compound & case & functional & remark & transition level above valence band of amorphous InGa3Zn2O8 (+2/0) [eV] \\
\hline
V_O near the a-HfO₂/a-InGa₃Zn₂O₈ interface & 1.4 Å into the amorphous InGa3Zn2O8 from interface 1 & TASK & one site in one model; one charge is only metastable; the glass itself may hold the carrier; includes a wider rearrangement of the stack; a lower structure may be missing; the same calculation in HSE06 missed its lab check & 3.59 \\